Computed values

* Al1 As1 P1 Tl1 [Cc]: TM average volume per atom 24.5 A^3/atom
* Mo1 Nb1 Pd1 [P4/nmm], -2% equibiaxial strain in (001): CHGNet 0.3.0 (machine-learned potential) average volume per atom 16.4 A^3/atom
* Ca1 Mg2 N1 Sb1 [P4/mmm]: DFT (PBEsol) average volume per atom 18.3 A^3/atom
* Ba4 Hf1 O8 Sn1 [Cmmm]: DFT (r2SCAN) average volume per atom 16.5 A^3/atom